DFT results

According to r²SCAN, AuRhO2 (space group P63/mmc, no. 194) has a conduction-band effective mass of 0.55 m_0.
At the LDA level, CsKZnSiTe4 (space group I222, no. 23) shows a conduction-band effective mass of 0.32 m_0.
At the r²SCAN+D3(BJ) level, Na2AgAsTe4 (space group I-4, no. 82) (remark: doubtful) shows a conduction-band effective mass of 1.05 m_0.
At the TM level, Mg3HgSe2Te2 (space group R3m) shows a conduction-band effective mass of 0.12 m_0.
At the rSCAN level, YScN2 (space group Pmmn, no. 59) (remark: doubtful) shows a conduction-band effective mass of 0.22 m_0.
According to r²SCAN, Mg3ZnS3Te (space group R3m, no. 160) has a conduction-band effective mass of 0.29 m_0.
At the HSE06+D3(BJ) level, In2Te5(I) shows a conduction-band effective mass of 0.38 m_0.
At the LDA level, ordered Hg0.75Mg0.25S (space group P-43m, no. 215) (remark: doubtful: the gap is so narrow that the bands may be inverted) shows a conduction-band effective mass of 0.03 m_0.
At the r²SCAN+D3(BJ) level, LiH3S2 (space group C2/m, no. 12) shows a conduction-band effective mass of 0.54 m_0.
According to PBEsol, Y4Te3S4 (space group C2/m, no. 12) has a conduction-band effective mass of 0.31 m_0.
At the r²SCAN+SOC level, K4Sr4AsPBi2 (space group I4mm, no. 107) shows a conduction-band effective mass of 0.22 m_0.
At the r²SCAN level, K4NaLi3S2Se2 (space group Fmm2, no. 42) shows a conduction-band effective mass of 0.32 m_0.
At the HSE06 level, Ga3BP3Sb (space group Amm2) shows a conduction-band effective mass of 0.31 m_0.
According to GLLB-SC, BaPdF6 (space group Fm-3m, no. 225) (remark: doubtful) has a conduction-band effective mass of 1.21 m_0.
At the BEEF-vdW level, K2CaHfS4 (space group P2/m) shows a conduction-band effective mass of 0.63 m_0.
At the LDA level, Rb2K2SrCa3Sb4 (space group Fmm2, no. 42) shows a conduction-band effective mass of 0.21 m_0.
According to LDA, CuAlSTe (space group I212121) has a conduction-band effective mass of 0.19 m_0.
According to mBJ, KAg2PSe4 (space group I-42m, no. 121) has a conduction-band effective mass of 0.29 m_0.
At the PBEsol level, Na2HgSiS3Te (space group Cm, no. 8) shows a conduction-band effective mass of 0.20 m_0.
According to PBEsol, Mg2Cd2Zn2SeS5 (space group P1, no. 1) has a conduction-band effective mass of 0.17 m_0.
At the OFR2 level, BeCdSe2 (space group Pna21, no. 33) shows a conduction-band effective mass of 0.18 m_0.
According to HISS, In3Ga2Sb3Te3 (space group Pmm2, no. 25) has a conduction-band effective mass of 0.09 m_0.
According to PBEsol+U, CdPb3Se3Te (space group R3m, no. 160) has a conduction-band effective mass of 0.23 m_0.
At the BEEF-vdW level, Mg3Hg2SSe4 (space group R3m, no. 160) (remark: doubtful: the gap is so narrow that the bands may be inverted) shows a conduction-band effective mass of 0.06 m_0.
According to LDA, Al2TeSe4 (space group I4/m) (remark: doubtful) has a conduction-band effective mass of 1.10 m_0.
According to PBEsol, LiGaSbH (space group P3m1, no. 156) has a conduction-band effective mass of 0.24 m_0.
According to PBEsol, GaVO4 (space group I-4, no. 82) has a conduction-band effective mass of 2.35 m_0.
According to r²SCAN, CsNaMg2P2 (space group P4mm, no. 99) has a conduction-band effective mass of 0.24 m_0.
At the LDA level, Na2PdS2 (space group Cmc21, no. 36) shows a conduction-band effective mass of 0.65 m_0.
At the HSE06 level, SrGe2S3 (space group P-3m1, no. 164) shows a conduction-band effective mass of 0.26 m_0.
At the mBJ level, SnGeSeTe (space group R3m) shows a conduction-band effective mass of 0.26 m_0.
At the r²SCAN level, RbLaSnBr6 (space group P312) (remark: doubtful: two programs disagree under PBEsol) shows a conduction-band effective mass of 6.85 m_0.